DFT-PBEsol gives In₂Al₅Sb₄As₃ (R3m) (at 1 GPa) a minimum optical phonon frequency ω_min at the Γ point (imaginary modes negative) of 25.93 1/cm.
DFT (r2SCAN) gives BaZnGa (P6₃/mmc) (on the lattice of SrZnGa) a minimum optical phonon frequency ω_min at the Γ point (imaginary modes negative) of 72.06 1/cm.
DFT (r2SCAN) predicts that In₂Ga₅P₆Sb (R3m) (on the lattice of In2Ga5As6Sb) has a minimum optical phonon frequency ω_min at the Γ point (imaginary modes negative) of 35.64 1/cm.
DFT (r2SCAN) predicts that rhombohedral BaBiO3 (R-3) (+1.5% biaxial strain in the (11-20) plane) (remark: doubtful: the cells may differ in a second way, such as a distortion that only some of them made, so their differences needn't come from the stated change) has a minimum optical phonon frequency ω_min at the Γ point (imaginary modes negative) of 53.70 1/cm.
DFT (r2SCAN) predicts that CdZn₂STe₂ (I-4m2) (+3% uniaxial strain along [001], other dimensions held) has a minimum optical phonon frequency ω_min at the Γ point (imaginary modes negative) of 41.42 1/cm.
rVV10 predicts that Hf₂NbTe₂ (I4/mmm) has a minimum optical phonon frequency ω_min at the Γ point (imaginary modes negative) of 50.69 1/cm.
DFT (r2SCAN) predicts that LiAuMoO₄ (I-4) has a minimum optical phonon frequency ω_min at the Γ point (imaginary modes negative) of -74.12 1/cm, a direction-averaged optical dielectric constant of 4.156, a mean long-wavelength refractive index of 2.038 and an optical birefringence (extraordinary minus ordinary) of 0.188.
PET-OMat-S (machine-learned potential) gives Be₂CdPbSe₄ (I-4) a minimum optical phonon frequency ω_min at the Γ point (imaginary modes negative) of 48.97 1/cm.